RbKSr2Bi2 (P4mm) | HSE06 | theoretical band gap 1.1 eV
YCoF5 (C2/c) | r2SCAN+rVV10 | theoretical widest gap near the Fermi level 1.740 eV | theoretical gap between filled and empty levels 1.740 eV
NiCuSn6 (R-3) | r2SCAN | volume 23 Å³/atom
tetragonal CaLa2Si2 (P4/mbm, #127) | r2SCAN+SOC | density of states within about 0.4 eV of the Fermi level 0.444 states/eV per atom
(11-20)-oriented hexagonal Y2TeS surface (P6_3/mmc, #194), 10.0 Å thick film | vdW-DF2 | work function 3.5 eV
Fe5PtPdNi3 (Amm2), (010) surface, 7.2 Å film | HSE06 | theoretical band gap 0.0 eV
tetragonal Cs5AgBr4 (I4/mmm, #139) | HSE06 | theoretical widest gap near the Fermi level 2.018 eV | theoretical gap between filled and empty levels 2.018 eV
rhombohedral ZrTeHI (R3m, #160) | LDA | volume 22 Å³/atom